{"formula": "Ti15SiN16", "sg": "Im-3m", "xc": "DFT (r2SCAN)", "net spin moment [μB/atom]": 0.00}